First-principles data

With TPSS, we obtain for cubic Au1 S1 (Fm3̄m) (remark: doubtful: it includes the strain energy of another functional's geometry) a ΔE relative to P21/c of 204.5 meV per atom.